alpha-potassium nitrate was studied in AMSET without the carriers' screening of phonons (r2SCAN's bands fitted to HSE06's, with spin-orbit coupling), where its share of polar phonons in the pure crystal's scattering of holes at 600 K equals 98 %, its ratio of the best axis's peak power factor with holes at 600 K by AMSET to the worst axis's at that doping equals 4.7, its peak power factor with holes at 600 K by AMSET along the best axis equals 0.9 μW/(cm K²), its conductivity with 10¹⁹ holes per cm³ at 600 K by AMSET equals 0.00 S/cm and its mobility with 10¹⁹ holes per cm³ at 600 K by AMSET equals 0.0 cm²/(V s). InBr2 (indium dibromide) (Pnna) was studied in AMSET without the carriers' screening of phonons (r2SCAN's bands fitted to HSE06's, with spin-orbit coupling), where its share of polar phonons in the pure crystal's scattering of holes at 600 K equals 86 %, its ratio of the best axis's peak power factor with holes at 600 K by AMSET to the worst axis's at that doping equals 7.3, its peak power factor with holes at 600 K by AMSET along the best axis equals 1.1 μW/(cm K²), its conductivity with 10¹⁹ holes per cm³ at 600 K by AMSET equals 1 S/cm and its mobility with 10¹⁹ holes per cm³ at 600 K by AMSET equals 0.0 cm²/(V s). Within AMSET without the carriers' screening of phonons (r2SCAN's bands fitted to HSE06's, with spin-orbit coupling), In2Sb4S9 (P-3c1) is found to have a share of polar phonons in the pure crystal's scattering of holes at 600 K of 94 %, a ratio of the best axis's peak power factor with holes at 600 K by AMSET to the worst axis's at that doping of 1.8, a peak power factor with holes at 600 K by AMSET along the best axis of 6.4 μW/(cm K²), a conductivity with 10¹⁹ holes per cm³ at 600 K by AMSET of 23 S/cm and a mobility with 10¹⁹ holes per cm³ at 600 K by AMSET of 15 cm²/(V s). CdZnGe2P4 (I-4) was studied in AMSET without the carriers' screening of phonons (r2SCAN's bands fitted to HSE06's, with spin-orbit coupling), where its share of polar phonons in the pure crystal's scattering of holes at 600 K equals 88 %, its ratio of the best axis's peak power factor with holes at 600 K by AMSET to the worst axis's at that doping equals 1.0, its peak power factor with holes at 600 K by AMSET along the best axis equals 52.2 μW/(cm K²), its conductivity with 10¹⁹ holes per cm³ at 600 K by AMSET equals 88 S/cm and its mobility with 10¹⁹ holes per cm³ at 600 K by AMSET equals 55 cm²/(V s). Within AMSET without the carriers' screening of phonons (r2SCAN's bands fitted to HSE06's, with spin-orbit coupling), ilmenite NaBiO3 (R-3) is found to have a share of polar phonons in the pure crystal's scattering of holes at 600 K of 86 %, a ratio of the best axis's peak power factor with holes at 600 K by AMSET to the worst axis's at that doping of 3.4, a peak power factor with holes at 600 K by AMSET along the best axis of 1.8 μW/(cm K²), a conductivity with 10¹⁹ holes per cm³ at 600 K by AMSET of 0.00 S/cm and a mobility with 10¹⁹ holes per cm³ at 600 K by AMSET of 0.0 cm²/(V s). Within AMSET without the carriers' screening of phonons (r2SCAN's bands fitted to HSE06's, with spin-orbit coupling), silver zinc aluminum telluride (AgZn2AlTe4) (I-42m) is found to have a share of polar phonons in the pure crystal's scattering of holes at 600 K of 94 %, a ratio of the best axis's peak power factor with holes at 600 K by AMSET to the worst axis's at that doping of 1.0, a peak power factor with holes at 600 K by AMSET along the best axis of 14.2 μW/(cm K²), a conductivity with 10¹⁹ holes per cm³ at 600 K by AMSET of 40 S/cm and a mobility with 10¹⁹ holes per cm³ at 600 K by AMSET of 25 cm²/(V s). Cd2ZnTe3 (Cc) (temperature: 600, bands: hse06, carriers: holes, doping: 19) was studied in AMSET without the carriers' screening of phonons (r2SCAN's bands fitted to HSE06's, without spin-orbit coupling), where its share of polar phonons in the pure crystal's scattering of holes at 600 K equals 90 %, its rate at which polar phonons scatter holes in the pure crystal at 600 K equals 132.9 per ps, its conductivity with 10¹⁹ holes per cm³ at 600 K by AMSET equals 28 S/cm and its Seebeck coefficient with 10¹⁹ holes per cm³ at 600 K by AMSET equals 457 μV/K. Within AMSET without the carriers' screening of phonons (r2SCAN's bands fitted to HSE06's, with spin-orbit coupling), NaInS2 (R-3m) is found to have a share of polar phonons in the pure crystal's scattering of holes at 600 K of 93 %, a ratio of the best axis's peak power factor with holes at 600 K by AMSET to the worst axis's at that doping of 7.6, a peak power factor with holes at 600 K by AMSET along the best axis of 18.0 μW/(cm K²), a conductivity with 10¹⁹ holes per cm³ at 600 K by AMSET of 5 S/cm and a mobility with 10¹⁹ holes per cm³ at 600 K by AMSET of 3 cm²/(V s). Sr2P2Se6 (P2_1/c) was studied in AMSET without the carriers' screening of phonons (r2SCAN's bands fitted to HSE06's, with spin-orbit coupling), where its share of polar phonons in the pure crystal's scattering of holes at 600 K equals 97 %, its ratio of the best axis's peak power factor with holes at 600 K by AMSET to the worst axis's at that doping equals 2.7, its peak power factor with holes at 600 K by AMSET along the best axis equals 3.1 μW/(cm K²), its conductivity with 10¹⁹ holes per cm³ at 600 K by AMSET equals 2 S/cm and its mobility with 10¹⁹ holes per cm³ at 600 K by AMSET equals 1 cm²/(V s). NaInO2 (sodium indate) (R-3m) was studied in AMSET without the carriers' screening of phonons (r2SCAN's bands fitted to HSE06's, with spin-orbit coupling), where its share of polar phonons in the pure crystal's scattering of holes at 600 K equals 92 %, its ratio of the best axis's peak power factor with holes at 600 K by AMSET to the worst axis's at that doping equals 7.4, its peak power factor with holes at 600 K by AMSET along the best axis equals 11.4 μW/(cm K²), its conductivity with 10¹⁹ holes per cm³ at 600 K by AMSET equals 1 S/cm and its mobility with 10¹⁹ holes per cm³ at 600 K by AMSET equals 1 cm²/(V s). Within AMSET without the carriers' screening of phonons (r2SCAN's bands fitted to HSE06's, with spin-orbit coupling), Cs4P2Se9 (C2/c) is found to have a share of polar phonons in the pure crystal's scattering of holes at 600 K of 97 %, a ratio of the best axis's peak power factor with holes at 600 K by AMSET to the worst axis's at that doping of 2.1, a peak power factor with holes at 600 K by AMSET along the best axis of 0.3 μW/(cm K²), a conductivity with 10¹⁹ holes per cm³ at 600 K by AMSET of 0.00 S/cm and a mobility with 10¹⁹ holes per cm³ at 600 K by AMSET of 0.0 cm²/(V s). Cu2CdGeTeS3 (Cm) was studied in AMSET without the carriers' screening of phonons (r2SCAN's bands fitted to HSE06's, with spin-orbit coupling), where its share of polar phonons in the pure crystal's scattering of holes at 600 K equals 91 %, its ratio of the best axis's peak power factor with holes at 600 K by AMSET to the worst axis's at that doping equals 3.5, its peak power factor with holes at 600 K by AMSET along the best axis equals 43.6 μW/(cm K²), its conductivity with 10¹⁹ holes per cm³ at 600 K by AMSET equals 28 S/cm and its mobility with 10¹⁹ holes per cm³ at 600 K by AMSET equals 17 cm²/(V s). Within AMSET without the carriers' screening of phonons (r2SCAN's bands fitted to HSE06's, with spin-orbit coupling), AgGaTe2 (silver gallium telluride) (I-42d) is found to have a share of polar phonons in the pure crystal's scattering of holes at 600 K of 92 %, a ratio of the best axis's peak power factor with holes at 600 K by AMSET to the worst axis's at that doping of 1.2, a peak power factor with holes at 600 K by AMSET along the best axis of 19.4 μW/(cm K²), a conductivity with 10¹⁹ holes per cm³ at 600 K by AMSET of 70 S/cm and a mobility with 10¹⁹ holes per cm³ at 600 K by AMSET of 44 cm²/(V s). Au4GeO4 (P4_2/n) was studied in AMSET without the carriers' screening of phonons (r2SCAN's bands fitted to HSE06's, with spin-orbit coupling), where its share of polar phonons in the pure crystal's scattering of holes at 600 K equals 77 %, its ratio of the best axis's peak power factor with holes at 600 K by AMSET to the worst axis's at that doping equals 2.6, its peak power factor with holes at 600 K by AMSET along the best axis equals 14.2 μW/(cm K²), its conductivity with 10¹⁹ holes per cm³ at 600 K by AMSET equals 10 S/cm and its mobility with 10¹⁹ holes per cm³ at 600 K by AMSET equals 6 cm²/(V s). wurtzite gallium phosphide (P6_3mc) was studied in AMSET without the carriers' screening of phonons (r2SCAN's bands fitted to HSE06's, with spin-orbit coupling), where its share of polar phonons in the pure crystal's scattering of holes at 600 K equals 93 %, its ratio of the best axis's peak power factor with holes at 600 K by AMSET to the worst axis's at that doping equals 1.0, its peak power factor with holes at 600 K by AMSET along the best axis equals 30.1 μW/(cm K²), its conductivity with 10¹⁹ holes per cm³ at 600 K by AMSET equals 73 S/cm and its mobility with 10¹⁹ holes per cm³ at 600 K by AMSET equals 45 cm²/(V s). Within AMSET without the carriers' screening of phonons (r2SCAN's bands fitted to HSE06's, with spin-orbit coupling), potassium magnesium tin telluride (K2MgSnTe4) (I-42m) is found to have a share of polar phonons in the pure crystal's scattering of holes at 600 K of 96 %, a ratio of the best axis's peak power factor with holes at 600 K by AMSET to the worst axis's at that doping of 1.3, a peak power factor with holes at 600 K by AMSET along the best axis of 11.0 μW/(cm K²), a conductivity with 10¹⁹ holes per cm³ at 600 K by AMSET of 10 S/cm and a mobility with 10¹⁹ holes per cm³ at 600 K by AMSET of 6 cm²/(V s). Within AMSET without the carriers' screening of phonons (r2SCAN's bands fitted to HSE06's, with spin-orbit coupling), antiperovskite Mg3AsN (Pm-3m) is found to have a share of polar phonons in the pure crystal's scattering of holes at 600 K of 99 %, a ratio of the best axis's peak power factor with holes at 600 K by AMSET to the worst axis's at that doping of 1.0, a peak power factor with holes at 600 K by AMSET along the best axis of 7.1 μW/(cm K²), a conductivity with 10¹⁹ holes per cm³ at 600 K by AMSET of 21 S/cm and a mobility with 10¹⁹ holes per cm³ at 600 K by AMSET of 13 cm²/(V s). Within AMSET without the carriers' screening of phonons (r2SCAN's bands fitted to HSE06's, with spin-orbit coupling), mercury zinc sulfide (HgZn4S5) (R3m) is found to have a share of polar phonons in the pure crystal's scattering of holes at 600 K of 91 %, a ratio of the best axis's peak power factor with holes at 600 K by AMSET to the worst axis's at that doping of 141.8, a peak power factor with holes at 600 K by AMSET along the best axis of 7.4 μW/(cm K²), a conductivity with 10¹⁹ holes per cm³ at 600 K by AMSET of 5 S/cm and a mobility with 10¹⁹ holes per cm³ at 600 K by AMSET of 3 cm²/(V s). Within AMSET without the carriers' screening of phonons (r2SCAN's bands fitted to HSE06's, with spin-orbit coupling), Sc2TeSe2 (Immm) is found to have a share of polar phonons in the pure crystal's scattering of holes at 600 K of 98 %, a ratio of the best axis's peak power factor with holes at 600 K by AMSET to the worst axis's at that doping of 2.6, a peak power factor with holes at 600 K by AMSET along the best axis of 9.6 μW/(cm K²), a conductivity with 10¹⁹ holes per cm³ at 600 K by AMSET of 73 S/cm and a mobility with 10¹⁹ holes per cm³ at 600 K by AMSET of 46 cm²/(V s). Within AMSET without the carriers' screening of phonons (r2SCAN's bands fitted to HSE06's, with spin-orbit coupling), Be2GeSiAs4 (I-4) is found to have a share of polar phonons in the pure crystal's scattering of holes at 600 K of 82 %, a ratio of the best axis's peak power factor with holes at 600 K by AMSET to the worst axis's at that doping of 1.0, a peak power factor with holes at 600 K by AMSET along the best axis of 45.9 μW/(cm K²), a conductivity with 10¹⁹ holes per cm³ at 600 K by AMSET of 172 S/cm and a mobility with 10¹⁹ holes per cm³ at 600 K by AMSET of 107 cm²/(V s). Within AMSET without the carriers' screening of phonons (r2SCAN's bands fitted to HSE06's, with spin-orbit coupling), KBaPSe4 (Pnma) is found to have a share of polar phonons in the pure crystal's scattering of holes at 600 K of 97 %, a ratio of the best axis's peak power factor with holes at 600 K by AMSET to the worst axis's at that doping of 24.7, a peak power factor with holes at 600 K by AMSET along the best axis of 7.9 μW/(cm K²), a conductivity with 10¹⁹ holes per cm³ at 600 K by AMSET of 4 S/cm and a mobility with 10¹⁹ holes per cm³ at 600 K by AMSET of 2 cm²/(V s). Within AMSET without the carriers' screening of phonons (r2SCAN's bands fitted to HSE06's, with spin-orbit coupling), MgIn2Te4 (magnesium indium telluride) (I-4) is found to have a share of polar phonons in the pure crystal's scattering of holes at 600 K of 92 %, a ratio of the best axis's peak power factor with holes at 600 K by AMSET to the worst axis's at that doping of 1.0, a peak power factor with holes at 600 K by AMSET along the best axis of 11.9 μW/(cm K²), a conductivity with 10¹⁹ holes per cm³ at 600 K by AMSET of 27 S/cm and a mobility with 10¹⁹ holes per cm³ at 600 K by AMSET of 17 cm²/(V s). sodium phosphide (NaP2) (C2/m) was studied in AMSET without the carriers' screening of phonons (r2SCAN's bands fitted to HSE06's, with spin-orbit coupling), where its share of polar phonons in the pure crystal's scattering of holes at 600 K equals 98 %, its ratio of the best axis's peak power factor with holes at 600 K by AMSET to the worst axis's at that doping equals 2.8, its peak power factor with holes at 600 K by AMSET along the best axis equals 7.6 μW/(cm K²), its conductivity with 10¹⁹ holes per cm³ at 600 K by AMSET equals 17 S/cm and its mobility with 10¹⁹ holes per cm³ at 600 K by AMSET equals 11 cm²/(V s). Pb2P2Se6 (lead hexaselenohypodiphosphate) (P2_1/c) was studied in AMSET without the carriers' screening of phonons (r2SCAN's bands fitted to HSE06's, with spin-orbit coupling), where its share of polar phonons in the pure crystal's scattering of holes at 600 K equals 97 %, its ratio of the best axis's peak power factor with holes at 600 K by AMSET to the worst axis's at that doping equals 1.4, its peak power factor with holes at 600 K by AMSET along the best axis equals 4.1 μW/(cm K²), its conductivity with 10¹⁹ holes per cm³ at 600 K by AMSET equals 2 S/cm and its mobility with 10¹⁹ holes per cm³ at 600 K by AMSET equals 1 cm²/(V s).